DFT results

tetragonal NaCuGa<sub>2</sub>Te<sub>4</sub> (sodium copper gallium telluride) (space group I-42m, tetragonal) was studied in r²SCAN0+SOC, where its computed direct band gap equals 1.230 eV.
Within PET-OMAD-S (machine-learned potential), Rb8AgAuBr6 (space group Immm) is found to have a cell volume per atom of 41 Å³/atom.